Calculated properties

When the initial uptake of HfCl4 after the inhibitor dichlorodimethylsilane (100 Pa; a layer with a one-molecule gap in each cell wherever it stays) on pristine W(110) compared with an amorphous Si3N4 surface carrying 4.3 NH2 and 4.3 NH groups per nm² (precursor at 10 Pa) is calculated with transition-state theory on r2SCAN+rVV10 (no better than guessing on published processes) (remark: this method missed its lab check on sticking probabilities; first steps on ideal surfaces, not a film's selectivity; one patch of a glass that a learned potential made; the limits are for a further step that takes 1 s or no time; the slab has a lower form; this approach missed its lab check on selectivity; uptake on Si3N4 is rough; uptake on W(110) may be too high), the minimum log10 ratio of the uptake rate on W(110) to that on Si3N4 at 250 °C is 0.0 and the upper bound of log_10(r_W(110)/r_Si3N4), r = uptake rate, at 250 °C is 1.2.